Simulation summary

When CdZnSSe [Pmm2] (at 1 GPa) is calculated with PBEsol, the volume is 23.1 Å³ per atom.